DFT results

Formula, Space group, Case, Theory, Result
bixbyite indium oxide, "Ia-3, #206", "Ti on the In site (Ti_In), In site with C2 symmetry, charge state +1", HSE06 hybrid DFT, Ti-O bond length (2 nearest O atoms) 1.93 Å; Ti–O bond-stretching stiffness for each of the 2 O atoms closest to Ti 5.2 eV/Å²; d(Ti–O) for the 3rd–4th nearest O atoms 1.97 Å; spring constant for stretching between titanium and the 3rd to 4th closest oxygen atoms 3.6 eV/Å²; Ti–O distance (5th to 6th nearest O atoms) 2.15 Å; bond-stretching force constant k between Ti and its 5th through 6th closest O atoms 0.0 eV/Å²
monoclinic hafnium oxide, "P2_1/c, #14", "Ti on the Hf site (Ti_Hf), charge state q = 0", HSE06 hybrid DFT, separation between titanium and its 4th closest neighboring oxygen atom 2.11 Å; Ti–O stretching force constant for the 4th nearest O atom -0.5 eV/Å²; separation between titanium and its 5th closest neighboring oxygen atom 2.11 Å; Ti–O stretching force constant for the 5th nearest O atom -0.1 eV/Å²; separation between titanium and its 6th closest neighboring oxygen atom 2.29 Å; Ti–O stretching force constant for the 6th nearest O atom -2.7 eV/Å²